DFT results

We ran r²SCAN on N substituting for O (next to 1 Ir and 1 W) in NbWIrO9 (P3) (1 in 27) and found that its a-axis lattice constant is 5.396 Å, its unit cell dimension c is 6.653 Å, its mean dopant–neighbour distance over the 2 closest atoms is 1.968 Å and its ΔV_atom/V_atom is 1.108 %. When triclinic Rh3PtRu8 (P-1) (intermediate pair) is calculated with MACE-MPA-0 (machine-learned potential), the pairwise interaction energy ΔE_int (positive = repulsive) is -0.012 eV. We ran LDA on Pt substituting for Ag (next to 12 Ag) in Ag2Al (P4/nmm) (1 in 16) (remark: doubtful: it includes the strain energy of another functional's geometry) and found that its substitution energy E_sub is -0.10 eV. We ran r²SCAN on the (1 0 0) surface plane of tetragonal Ga4Ca (I4/mmm) (13.0 Å thick film) and found that its average distance from each atom to its closest neighbor is 2.680 Å, its distance between the top and bottom atomic planes of the slab is 11.04 Å and its shortest interatomic distance is 2.437 Å.